Simulation summary

hydroxylated monoclinic HfO2(001) surface (7.6 bridging OH/nm²), N atom (in C8H25HfN4; bonded to 2 C and Hf, and to Hf of the surface) of reacted Hf(NMe2)4 (turned into C8H25HfN4 (with H from the slab, on Hf and O)), coverage 0.95 per nm² by HSE06 ΔSCF on r²SCAN+rVV10 geometries (remark: its lab check passed, but had no case like this; other products may be lower) -> N 1s XPS binding energy referred to the vacuum level of the surface before adsorption and calibrated to a single measured peak 402.99 eV